Computed values

[r2SCAN] Cs₂HgZnF₆ (cesium mercury zinc fluoride) (space group Fm-3m): nearest-neighbour bond length d(Zn–F) = 2.05 angstrom, nearest-neighbour bond length d(Hg–F) = 2.33 angstrom, nearest-neighbour bond length d(Cs–F) = 3.10 angstrom
[r2SCAN+rVV10] CsPbAsCl₆ (space group P312): nearest-neighbour bond length d(As–Cl) = 2.51 angstrom, nearest-neighbour bond length d(Pb–Cl) = 2.88 angstrom, nearest-neighbour bond length d(Cs–Cl) = 3.42 angstrom
[r2SCAN+rVV10 shifted to the HSE06 gap] C12H13N5O2 (space group P-1): direct optical absorption onset E_onset at 1 μm⁻¹ = 2.99 eV, computed offset of the absorption onset above the band gap = 0.22 eV, direct optical absorption onset E_onset at 10 μm⁻¹ = 3.06 eV, optical absorption coefficient for vertical transitions at a wavelength of 589 nm = 0.00 per μm, limiting efficiency of a 0.5-micrometre-thick solar cell based on the direct absorption spectrum = 4.9 %
[r2SCAN] La₂Mg₁₅In₂ intermetallic (space group R-3m): reflectivity at 450 nm = 71 %, reflectivity at 550 nm = 72 %, reflectivity at 633 nm = 75 %, reflectivity at 650 nm = 75 %
[r2SCAN+rVV10] C₄H₇KO₆ (space group Cc): effective mass of electrons at an angle of 14° to the crystallographic c axis = 2.7 m_0, effective electron mass in the b direction = 4.0 m_0, conduction-band effective mass 14° off the bc-plane normal = 8.2 m_0
[r2SCAN+U] CuOsF₆ (copper osmium fluoride) (space group P-1): avg. Bader charge (Cu) = 1.37 e, avg. Bader charge (Os) = 2.46 e, avg. Bader charge (F) = -0.64 e
[r2SCAN] LaCr2Al20 (space group Fd-3m): modulus of elasticity in shear = 61.8 GPa, Young's modulus E = 151 GPa, Poisson's ratio (μ) = 0.22, density = 3.45 g/cm^3, hydrostatic bulk modulus = 90.3 GPa, universal elastic anisotropy index = 0.01
[r2SCAN] Sr₂Pd₃In intermetallic (space group P6₃/mmc): ε2^inter(0.5 eV) = 51, ε2^inter(0.75 eV) = 45, ε2^inter(1 eV) = 27, ε2^inter(1.25 eV) = 20, ε2^inter(1.5 eV) = 19, ε2^inter(2 eV) = 13
[r2SCAN + SOC] Rb3NaAg2As2 (space group Pm): hole-band spin splitting = 3 meV, spin-splitting parameter α of the valence band = 0.07 eV Å, conduction band spin-splitting energy = 0.00 meV, spin-splitting parameter α of the conduction band = 0.19 eV Å
[r2SCAN] V9Ir (space group C2/m): hyperbolic spectral bandwidth Δ(ħω) = 0.00 eV, average interband contribution to Im(ε) in the 800–2500 nm range = 41
[r2SCAN] Y₅Ge₄ (yttrium germanide) (space group Cmce): average interband contribution to Im(ε) in the 800–2500 nm range = 23
[r2SCAN+rVV10] BaCu2AlSe4 (space group I222): mean atoms-in-molecules (AIM) basin volume for Ba = 25.8 Å^3, mean atoms-in-molecules (AIM) basin volume for Cu = 16.0 Å^3, mean atoms-in-molecules (AIM) basin volume for Al = 5.9 Å^3, mean atoms-in-molecules (AIM) basin volume for Se = 32.6 Å^3